Computed values

Task: estimate the DFT (r2SCAN) result for Na₂LaScSeS₃ (Pm, #6).
Answer: volume 23.6 Å³/atom

Q: What does HSE12s give for CsOsF6 (R-3m) (+3.6% shear strain between [1-100] and [11-20])?
A: The largest spin moment on one atom is 1.772 μB, the energy relative to the unstrained cell is 0.558 meV/atom and the shear stress is 0.256 GPa.